Simulation summary

HSE06 on r2SCAN geometries run on InGaZnO₄ (amorphous, quench rate = 3 K/ps), O atom (bonded to 3 In and 1 Ga; 3.81 Å from the defect) at an O vacancy (charge +2; the missing O was bonded to 2 In, 1 Ga and 1 Zn; nearest metals Zn at 2.0 Å, In at 2.4 Å, Ga at 2.6 Å, In at 2.8 Å and Zn at 3.2 Å) (remark: such values missed their lab check; a learned potential made the glass) finished: ¹⁷O quadrupolar coupling constant C_Q = 2.40 MHz
transition-state theory with Eckart tunneling on ωB97M-V//ωB97X-D3(BJ) run on the gas-phase protolysis Mo(CH2CHCH2)Cp(CO)2 + HCOOH → Mo(CH2CHCH2)(HCOO)(CO)2 + CpH (remark: this method missed its lab check on rates; part of the path wasn't followed, so the barrier may be higher) finished: log10 P_rxn (per collision, T = 100 °C, high-pressure limit) = -27.1, log10 P_rxn (per collision, T = 200 °C, high-pressure limit) = -22.7, log10 P_rxn (per collision, T = 300 °C, high-pressure limit) = -19.7, log10 P_rxn (per collision, T = 400 °C, high-pressure limit) = -17.6
ωB97M-V//ωB97X-D3(BJ) run on electron-attachment-induced cleavage of vapor-phase SnFCl₂ into neutral SnFCl and the atomic chlorine anion (remark: not checked against measurements) finished: thermochemical threshold Eth(0 K) = -1.87 eV
rev-vdW-DF2 run on Ru(CH3C(CH2)CHC(CH2)CH2)(EtCp) adsorbed on Ru(10-15) finished: d_min(Ru_ads-Ru_surf) = 2.49 Å, minimum adsorbate–surface C–Ru distance = 2.14 Å, minimum adsorbate–surface H–Ru distance = 1.92 Å, max. Ru-C bond length (adsorbate) = 2.25 Å, r_max(C–C), adsorbate-internal bonds = 1.53 Å, C-H bond length of the adsorbed species = 1.16 Å
transition-state theory on rev-vdW-DF2//r2SCAN+rVV10 run on bare Cu(111), MoCl5 adsorbed on a full inhibitor layer of acetylacetone (enol) (bound by Hacac → C5H7O2* + ½ H2; 2.7 per nm²), less one molecule per cell,, 1.48 nm² cell, gas at 10 Pa (remark: not checked against measurements; with estimated vibrations) finished: lg θeq for molecular adsorption at 400 °C, with no reactions considered = 0.0
HSE06 on r2SCAN geometries run on amorphous indium-zinc oxide (1:3 In:Zn), In atom (bonded to 5 O; to 6 O without the defect; 2.66 Å from the defect) at an O vacancy (charge +2; the missing O was bonded to 2 In and 2 Zn; nearest metals Zn at 1.8 Å, Zn at 2.4 Å, In at 2.6 Å, Zn at 2.6 Å and In at 2.7 Å) (remark: such values missed their lab check, which had only other elements; a learned potential made the glass) finished: ¹¹⁵In quadrupolar coupling constant C_Q = 353 MHz
r2SCAN+rVV10 run on polar orthorhombic (Pca21) Hf₀.₅Zr₀.₅O₂ with Ce on 12.5% of the cation sites, (001) film, -2% epitaxial strain, one Hf₁₄Zr₁₄Ce₄O₆₄ SQS supercell finished: effective coordination number of cerium = 6.8, average bond distance of Ce to its bonded neighbors = 2.256 Å, effective coordination number of hafnium = 6.8, average bond distance of Hf to its bonded neighbors = 2.122 Å, effective coordination number of zirconium = 6.8, average bond distance of Zr to its bonded neighbors = 2.133 Å
r2SCAN+rVV10 run on Mg-doped tetragonal (P42/nmc) HfO₂ with Mg on 6.25% of cation sites and compensating vacancies on 3.12% of O sites, in-plane cell vectors of the polar phase's (111) plane scaled by 0% biaxial strain, own orientation of lowest energy, one special quasi-random Hf₃₀Mg₂O₆₂ cell (remark: the tetragonal cell is distorted, and is tetragonal only on average) finished: average Born effective charge of Mg = 2.22 e, average Born effective charge of Hf = 5.17 e, average Born effective charge of O = -2.57 e
HSE06 run on yttrium aluminum garnet (Y₃Al₅O₁₂), S on the O site (remark: an unsure finite-size correction; the host's gap may be too narrow) finished: (6+/4+) defect level above the top of the valence band = 1.16 eV, (6+/4+) defect level below the bottom of the conduction band = 5.13 eV
ωB97X-D3(BJ) run on gaseous CrOCl2⁺, doublet, cation of: dichlorooxochromium finished: Cr–O distance = 1.496 Å, distance from central Cr to ligand Cl = 2.036 Å, θ_Cl-Cr-Cl = 113 deg, ∠Cl–Cr–O = 113 deg
HSE06 run on zinc-blende SiGe [F-43m], S on Si's site, an ordered alloy, net spin 0 μB at charge +2 and 1 μB at charge +1 finished: (2+/+) defect level above the top of the valence band = 0.42 eV, (2+/+) defect level below the bottom of the conduction band = 0.68 eV
r²SCAN run on interstitial H in non-crystalline In-Zn oxide of metal ratio In:Zn = 2:1, q = +1, hydroxyl with O–Zn = 1.96 Å and O–In = 2.18 Å, next O at 1.9 Å from H (remark: a learned potential made the glass; this method's wavenumbers just missed their lab check) finished: harmonic O–H stretch wavenumber = 3440 cm⁻¹, d(O–H) = 0.979 Å, Bader charge on H = 0.58 e
ωB97M-V/SMD//B3LYP-D4 run on transition state in the aqueous cleavage of the Ga-O bond of Ga(OH)F(H2O)-OGa(OH)2(H2O) (a cluster model of Ga2O3) by acid hydrolysis with H3O⁺, 3 further explicit waters, etchant at 1 mol/L, hydrolysis; at this point: Ga-O breaks finished: WBI of the Ga–O bond to the leaving group = 0.11, intrinsic atomic orbital (IAO) charge on the Ga center = 1.45 e, IAO charge on the leaving O = -0.84 e
LAK run on Al_N in the TiN(001)/a-HfO₂/TiN(001) stack with 5.2 excess O per nm², d = 0.7 Å from the electrode's outermost plane, interface 1, 1 Hf + 5 Ti coordination, 8.6×10¹³ cm^-2 (remark: one site in one model; the defect moves or rebonds away from this site; includes another atom's leaving its site; includes a wider rearrangement of the stack; not checked against measurements) finished: formation energy at the electrode's Fermi level (against fcc Al and N2 molecules) = 0.94 eV
B2GP-PLYP-D3(BJ)//ωB97X-D3(BJ) run on gas-phase dissociative electron attachment e⁻ + SiMeF3 → SiMeF2 + F⁻ (remark: not checked against measurements) finished: thermochemical threshold Eth(0 K) = 3.64 eV
rev-vdW-DF2 run on the reaction MoH(NH3)Cp2* → MoHCp2* + NH3* on Mo/N-terminated β-Mo2N(001) (remark: this method puts whole depositions too far uphill; the program warned about an electronic state) finished: surface reaction energy ΔE, each adsorbate in its own cell = -0.60 eV